tetragonal (P42/nmc) phase of HfO₂ doped with Lu on 6.25% of cation sites, with 1.56% of the O sites vacant for charge compensation, polar-phase (111) in-plane lattice, ε∥ = +2%, this phase in its lowest-energy epitaxial orientation, single quasirandom Hf₃₀Lu₂O₆₃ supercell by r²SCAN (remark: the same calculation in r2SCAN+rVV10 missed its lab check; the tetragonal cell is distorted, and is tetragonal only on average) => mean static permittivity (at fixed strain) 29.0, static permittivity normal to the film (at fixed strain, with its fourfold axis at about 55° to the film's normal) 25.2, lowest principal static permittivity (at fixed strain) 19.4, middle principal static permittivity (at fixed strain) 30.3, highest principal static permittivity (at fixed strain) 37.4
V_O in a-In-Ga-Zn-O (In:Ga:Zn = 3:1:1), 168-atom model no. 7 by HSE06 (relaxed in HSE06) + transition-state theory with r2SCAN prefactors (remark: a learned potential made the glass; not checked against measurements; the highest saddle's energy is only estimated; corrected for the glass's own relaxation) => log10 of the defect's diffusivity in cm²/s (charge +2, at 100 °C) -16.0, log10 of the defect's diffusivity in cm²/s (charge +2, at 200 °C) -12.7, log10 of the defect's diffusivity in cm²/s (charge +2, at 300 °C) -10.6, log10 of the defect's diffusivity in cm²/s (charge +2, at 400 °C) -9.1
wurtzite GaN co-doped with Zn (16.7% of cation sites) and Hf (16.7% of cation sites), ε = -2% (biaxial), (0001) film, Ga₃₂Zn₈Hf₈N₄₈ SQS supercell, collective wurtzite-to-wurtzite inversion via the layered-hexagonal geometry by r2SCAN+rVV10 (remark: this method missed its lab check; real films switch at far lower fields) => intrinsic coercive field from the path's steepest slope (forward) 38.4 MV/cm, intrinsic coercive field from the path's steepest slope (backward) 37.8 MV/cm
gaseous MoO(CH3CH(CH3)O)Cl2 by ωB97M-V//ωB97X-D3(BJ) => ground-state spin multiplicity 2
Si(100)-(2×1), with one F on each dimer atom, etch step Cl2(g) → Cl (on a further Si and a further Si) + Cl (on the site's own Si), with the surface's Si-Si parted (the first reaction of Cl2 near the Si-Si back bond of (*Si)2SiF2; once the site has reacted with 1 F2), 1.18 nm² cell by rev-vdW-DF2//r2SCAN+rVV10 (remark: not checked against measurements) => adsorption energy before reaction (negative if bound) -0.19 eV, reaction energy (from the separated reactants to the product) -1.23 eV
W on Te's site in free-standing monolayer 2H-MoTe2 by rev-vdW-DF2 (remark: such values missed their lab check) => transition level above valence band (0/-1) 0.89 eV, transition level below conduction band (0/-1) 0.22 eV, transition level relative to the vacuum level (0/-1) -4.19 eV, transition level above valence band (-1/-2) 1.68 eV, transition level below conduction band (-1/-2) -0.57 eV, transition level relative to the vacuum level (-1/-2) -3.40 eV
free-standing ZrO₂ slab (parent phase: polar orthorhombic Pca21, orientation: (001), cation layers: 6), polar axis: c, substitution: O → NH, number per face per cell: 2, cell area: 27 Å², face labels: by as-cut polarization by HSE06 on r2SCAN+rVV10 geometries (remark: not checked against measurements; the film left that phase as it relaxed, and what it became depends on the search; sensitive to the arrangement of H; the k-mesh can miss a band edge) => electron affinity (polarization's positive face) 1.18 eV, electron affinity (polarization's negative face) 1.18 eV
Ru [Fm-3m], in compression along [100], other stresses relaxed by r²SCAN (remark: run without spin, though a magnetic state lies lower at the highest stress; past the first instability in r2SCAN) => volume change (at 10% compressive strain) -2.9 %, volume change (at 12% compressive strain) -3.2 %, volume change (at 14% compressive strain) -2.9 %, volume change (at 14.5% compressive strain) -2.8 %, volume change (at 15% compressive strain) -2.7 %, volume change (at 15.5% compressive strain) -2.6 %
amorphous indium gallium oxide with an atomic In:Ga ratio of 3:1, In atom (bonded to 5 O; to 6 O without the defect; 3.60 Å from the defect) at interstitial H (charge -1; as a hydroxyl; nearest metals In at 2.5 Å, In at 2.5 Å, In at 2.8 Å, In at 3.0 Å and In at 3.3 Å) by r²SCAN (remark: not checked against measurements; a learned potential made the glass; it may ionize in a larger cell; metals trap two of the electrons, and in HSE06 such forms are almost never as stable as charge +1; includes a lasting rearrangement of the glass; without the cell's charged background, about 0.2 eV higher per unit of positive charge; with the core hole its sign may differ) => initial-state In 1s binding-energy shift (relative to its element's mean in the defect-free film) 0.22 eV, initial-state In 1s binding-energy shift (relative to the same atom without the defect) 0.16 eV
180° ferroelectric domain wall lying in the (112̄0) plane of wurtzite Al₀.₆₆₇Mg₀.₁₆₇Hf₀.₁₆₇N, armchair 180° wall, one random site decoration, 240 sites by HSE06 on r2SCAN+rVV10 geometries (remark: not checked against measurements) => wall energy 235 mJ/m², mean barrier for the wall to move one step, held flat 157 mJ/m²
zirconium carbide ZrC [Fm3̄m], point defect Ag_C, Δμi ≤ 0 and vacancy E_f ≥ 0 as the only bounds on the rich limits, no limits from other compounds by r²SCAN (remark: not checked against measurements) => solution energy (Zr-rich, Ag from bulk Ag) 3.36 eV, solution energy (C-rich, Ag from bulk Ag) 4.50 eV
bare, unpassivated (1̄11) surface of the monoclinic polymorph of HfO₂, N atom (in C9H17N2Zr; bonded to 2 C and Zr, and to Hf of the surface; one of 2 alike) of the adsorbed product of the step ZrCp(NMe2)3 → Zr(C5H5)(NMe2)2* + NMe2*, surface concentration Γ = 0.76 nm⁻² by r2SCAN ΔSCF on r2SCAN+rVV10 geometries (remark: its lab check passed, but had no case like this; the product may have lower forms) => core-level N 1s binding energy (from the vacuum level of the adsorbate-free surface, calibrated to one measured line) 403.46 eV
supported Al_6 on the bare CoSi₂(111) surface terminated by the Si-Co-Si trilayer, minimum-energy configuration found, non-reacted with the surface by r2SCAN+rVV10 (remark: this method missed its lab check; a larger cell may hold a lower, longer shape) => binding energy per atom against isolated adatoms (positive if bound) -0.66 eV, energy to detach one atom as an isolated adatom -0.59 eV, energy per atom relative to the bulk metal -0.37 eV, binding energy per atom against free atoms (positive if bound) 4.11 eV, energy to split into adsorbed clusters of 4 and 2 atoms -0.53 eV, energy to split into adsorbed clusters of 3 and 3 atoms -0.30 eV
amorphous In-Zn oxide (In:Zn = 2:1), O atom (bonded to 3 In and 1 Zn; 3.76 Å from the defect) at interstitial H (charge +1; as a hydroxyl; nearest metals Zn at 2.5 Å, In at 2.6 Å, In at 2.6 Å, Zn at 2.7 Å and In at 2.8 Å) by LAK on r2SCAN geometries (remark: such values missed their lab check; a learned potential made the glass) => quadrupole coupling C_Q of ¹⁷O -1.72 MHz
Ni [Fm3̄m], freestanding (100) thin film (t = 0.69 nm), thickness of 4 atomic planes by RPBE on rescaled PBEsol geometries => largest atomic magnetic moment 0.73 μB, lowest atomic magnetic moment (negative if opposed to the largest) 0.68 μB, net sum of the atomic magnetic moments (per 4-atom cell) 2.82 μB
C dangling bond (backed by three C, a C on a Si site of the top layer) with Al in place of the C near the interface of SiO2 on the polar faces of 4H-SiC (model 4), interface 1 (SiO₂ on the silicon face, (0001), of 4H-SiC), 1.1 Å into the 4H-SiC by HISS (remark: one site in one model; a hybrid's energy for a metal is a doubtful reference; not checked against measurements) => passivation reaction energy (negative if exothermic) exchanging atoms with fcc Al and graphite (Fermi level at mid-gap of 4H-SiC) -3.71 eV